K2TaNbO6 [P4/mmm] (+3% uniaxial strain along [100]) was studied in DFT-LDA, where its mean atomic volume equals 13 Å³ per atom.

orthorhombic PtSrZn [Ima2] (+1.6% biaxial strain in the (001) plane) was studied in DFT (PBE), where its mean atomic volume equals 23 Å³ per atom.

B2 CoAl [Pm-3m] was studied in DFT (PBEsol), where its mean atomic volume equals 11 Å³ per atom.

Within DFT (PBEsol), CuAu-type In<sub>0.5</sub>Ga<sub>0.5</sub>As is found to have a mean atomic volume of 25 Å³ per atom.